Simulation summary

Calculations on hexagonal Co<sub>3</sub>Ir (space group P6<sub>3</sub>/mmc, no. 194) with r2SCAN yield a maximum local magnetic moment of 2.02 μB, a net magnetization of 1.60 T, a Fermi-level spin polarization magnitude of 59 % and an energy by which FM order is favored over the best competing order of 44 meV per magnetic atom.
With r2SCAN+U, we obtain for LaNiO3 (space group R-3c) a maximum local magnetic moment of 1.19 μB, a net magnetization of 0.20 T and a Fermi-level spin polarization magnitude of 100 %.